Simulation summary

* monoclinic zirconium oxide, N–Hf defect pair (N(O)–Hf(Zr)), charge 0, spin 1/2, on the O site with 3 Zr at a mean 2.09 Å, about C1 symmetry, nucleus: Zr with 6 O at 2.04 to 2.27 Å and 1 N at 2.20 Å, 2.2 Å from the atom with the most spin: HSE06 (remark: this charge is never the stable one; the isotropic part is numerically unsure by about 3 MHz; the isotropic part lacks core polarization) principal ⁹¹Zr hyperfine value (smallest in size) 8.87 MHz, principal ⁹¹Zr hyperfine value (middle in size) 9.96 MHz, principal ⁹¹Zr hyperfine value (largest in size) 11.1 MHz